DFT results

| formula | system | theory | remark | result |
|---|---|---|---|---|
| amorphous In-Ga oxide (In:Ga = 2:1) | O atom (bonded to 2 In and 2 Ga; 2.70 Å from the defect) at an O vacancy holding one H (charge -1; as H on metal; the missing O was bonded to 1 In and 2 Ga; nearest metals In at 1.5 Å, Ga at 2.1 Å, Ga at 2.1 Å, In at 3.2 Å and Ga at 3.4 Å) | HSE06 on r²SCAN geometries | such values missed their lab check; a learned potential made the glass; the structure isn't a minimum in HSE06; it may ionize in a larger cell; metals trap two of the electrons, and in HSE06 such forms are almost never as stable as charge +1 | ¹⁷O QCC (C_Q) 1.73 MHz |
| amorphous InZnO_x (In/Zn = 1/5) | O atom (bonded to 2 In and 2 Zn; 3.04 Å from the defect) at an O vacancy (charge 0; the missing O was bonded to 4 Zn; nearest metals Zn at 1.6 Å, Zn at 1.7 Å, Zn at 1.8 Å, Zn at 2.0 Å and Zn at 3.4 Å) | LAK on r²SCAN geometries | such values missed their lab check; a learned potential made the glass | ¹⁷O QCC (C_Q) 2.42 MHz |
| amorphous InGaO_x (In/Ga = 1/2) | O atom (bonded to 1 In and 2 Ga at 1.85 to 2.13 Å) (the 3rd highest in coupling of 3 such), defect-free quenched configuration #8 | r²SCAN with semicore states | such values missed their lab check; a learned potential made the glass; the sign means little, as η is near 1 | ¹⁷O QCC (C_Q) 4.67 MHz |
| amorphous GaZnO_x (Ga/Zn = 2/1) | O atom (bonded to 2 Ga and 1 Zn at 1.82 to 1.88 Å), defect-free quenched configuration #8 | LAK on r²SCAN geometries | such values missed their lab check; a learned potential made the glass | ¹⁷O QCC (C_Q) 5.39 MHz |
| amorphous InZnO_x (In/Zn = 1/3) | O atom (bonded to 3 In and 1 Zn; 3.62 Å from the defect) at an O vacancy (charge 0; the missing O was bonded to 3 In and 1 Zn; nearest metals In at 1.8 Å, In at 2.0 Å, Zn at 2.5 Å, In at 2.7 Å and In at 3.5 Å) | LAK on r²SCAN geometries | such values missed their lab check; a learned potential made the glass; it may ionize in a larger cell | ¹⁷O QCC (C_Q) -1.65 MHz |
| amorphous mixed oxide of indium, gallium and zinc in the atomic proportions 2:3:1 | O atom (bonded to 1 Ga and 2 Zn at 1.79 to 2.01 Å), defect-free quenched configuration #8 | r²SCAN with semicore states | such values missed their lab check; a learned potential made the glass | ¹⁷O QCC (C_Q) 4.97 MHz |
| amorphous InGaO_x (In/Ga = 3/1) | O atom (bonded to 4 In; 2.95 Å from the defect) at an O vacancy (charge +2; the missing O was bonded to 4 In; nearest metals In at 2.1 Å, In at 2.2 Å, In at 2.4 Å, In at 2.6 Å and In at 3.5 Å) | LAK on r²SCAN geometries | such values missed their lab check; a learned potential made the glass; the structure isn't a minimum in HSE06 | ¹⁷O QCC (C_Q) 1.37 MHz |
| amorphous mixed oxide of indium, gallium and zinc in the atomic proportions 4:1:1 | O atom (bonded to 4 In; 3.88 Å from the defect) at an O vacancy with one H 2.6 Å away (charge -1; as H on metal; the missing O was bonded to 3 In and 1 Zn; the metals nearest to the vacant site are Ga at 1.7 Å, In at 1.7 Å, In at 2.5 Å, In at 2.9 Å and Zn at 3.2 Å) | DFT-r2SCAN | such values missed their lab check; a learned potential made the glass; metals trap two of the electrons, and in HSE06 such forms are almost never as stable as charge +1 | ¹⁷O QCC (C_Q) -2.57 MHz; EFG tensor asymmetry 0.57 |